| Compound | System | Method | Remark | Number of Bader electrons that the electrode gains from the defect | Bader charge of the N atom [e] |
|---|---|---|---|---|---|
| substitutional N on the O site in the TiN(001)/m-HfO2(010)/TiN(001) MIM stack, O-rich by 7.5 per nm² | 1.5 Å from the electrode's outer plane at interface 1, at a site bonded to 1 Hf + 1 Ti, 9.4×10¹³ per cm² | PBEsol | one site in one model | -0.40 | -1.36 |